Computed values

According to MS2, K2CuFeBr6 in P4/mmm has an electronic density of states near the Fermi level (within about 0.2 eV) of 0.238 states/eV per atom, a spin polarization near the Fermi level of 27.52 % and a largest local spin magnetic moment μ_spin of 3.319 Bohr magnetons.

According to SCAN, tantalum in Im-3m (under +3.38% shear between [110] and [001]) has an electronic density of states near the Fermi level (within about 0.2 eV) of 1.307 states/eV per atom, an average v_F of 6.163 10⁵ m/s, an E_strained − E_unstrained of 3.878 meV per atom and a shear stress of 2.015 GPa.

At the PBE+D3(BJ) level, Ta2SnS6 in C2/m shows an electronic density of states near the Fermi level (within about 0.2 eV) of 0.206 states/eV per atom.

According to LDA+U, Pb2CuO2Cl2 in I4/mmm has an electronic density of states near the Fermi level (within about 0.2 eV) of 0.132 states/eV per atom.

At the PBE+D3(BJ) level, AgInBr4 in P3m1 shows an electronic density of states near the Fermi level (within about 0.2 eV) of 0.930 states/eV per atom.

According to LDA, PbHgO2 in Pmma (at the lattice parameters of PbCdO2) has an electronic density of states near the Fermi level (within about 0.2 eV) of 0.214 states/eV per atom.

At the AM05 level, ThRu3Si2 in P6/mmm (+1% isotropic strain within the (11-20) plane) shows an electronic density of states near the Fermi level (within about 0.2 eV) of 0.660 states/eV per atom.

According to PBE, Ti2NBr in Pmm2 (+1.5% isotropic strain within the (001) plane) has an electronic density of states near the Fermi level (within about 0.2 eV) of 0.566 states/eV per atom, an average v_F of 2.148 10⁵ m/s, an E_strained − E_unstrained of 5.501 meV per atom and a mean in-plane normal stress in the tension-positive convention of 4.206 GPa.

At the PBE level, Cs2AuAsBr6 in Fm-3m (at the lattice parameters of Cs2AuAsCl6) shows an electronic density of states near the Fermi level (within about 0.2 eV) of 0.109 states/eV per atom.

According to GFN1-xTB (tight binding), ordered Sn0.1Si0.4Ge0.5 in R3m (-1% isotropic strain within the (0001) plane) has an electronic density of states near the Fermi level (within about 0.2 eV) of 0.068 states/eV per atom, an E_strained − E_unstrained of 2.213 meV per atom and a mean in-plane normal stress in the tension-positive convention of -1.434 GPa.

According to PBEsol, copper gallium oxide in R3m (-3% isotropic strain within the (0001) plane) has an electronic density of states near the Fermi level (within about 0.2 eV) of 0.385 states/eV per atom, an average v_F of 1.367 10⁵ m/s, an E_strained − E_unstrained of 12.75 meV per atom and a mean in-plane normal stress in the tension-positive convention of -4.707 GPa.

According to PBE, ditungsten boride in I4/mcm (-3% isotropic strain within the (001) plane) has an electronic density of states near the Fermi level (within about 0.2 eV) of 0.554 states/eV per atom, an E_strained − E_unstrained of 38.64 meV per atom and a mean in-plane normal stress in the tension-positive convention of -17.13 GPa.

At the PBEsol level, tungsten carbide in P63mc shows an electronic density of states near the Fermi level (within about 0.2 eV) of 0.414 states/eV per atom.

At the PBE level, ordered Si0.5Ge0.25Sn0.25 in R3m (under uniaxial strain of -0.5% in the [0001] direction) shows an electronic density of states near the Fermi level (within about 0.2 eV) of 0.056 states/eV per atom.

At the RPBE level, Sr2TiVTe6 in P-3m1 shows an electronic density of states near the Fermi level (within about 0.2 eV) of 0.805 states/eV per atom, a spin polarization near the Fermi level of 39.82 % and a largest local spin magnetic moment μ_spin of 1.273 Bohr magnetons.

According to PBE, CoPtB in Fmmm has an electronic density of states near the Fermi level (within about 0.2 eV) of 0.980 states/eV per atom, a spin polarization near the Fermi level of -52.76 % and a largest local spin magnetic moment μ_spin of 1.106 Bohr magnetons.